{"formula": "Zr5Sb3As", "sg": "#193", "case": "Bi_Sb, on 1 of 12 sublattice sites", "xc": "mBEEF", "electronic density of states near the Fermi level (within about 0.4 eV) [states/eV per atom]": 0.521}